Computed values

Calculations on Y3SiSe2 (space group Immm) with r2SCAN meta-GGA yield an absorptive part of the interband relative permittivity at 0.5 eV of 4.2, an absorptive part of the interband relative permittivity at 0.75 eV of 1.3, an absorptive part of the interband relative permittivity at 1 eV of 1.1, an absorptive part of the interband relative permittivity at 1.25 eV of 3.5, an absorptive part of the interband relative permittivity at 1.5 eV of 3.4 and an absorptive part of the interband relative permittivity at 2 eV of 7.4.
With r2SCAN meta-GGA, we obtain for intermetallic Nb2Rh4Zn3 (space group C2/m) an absorptive part of the interband relative permittivity at 3 eV of 23 and an absorptive part of the interband relative permittivity at 5 eV of 9.8.